Compound; Symmetry; Functional; Shear modulus [GPa]; Young's modulus [GPa]
Ti3NbAl2; P-3m1; r²SCAN; 68; 175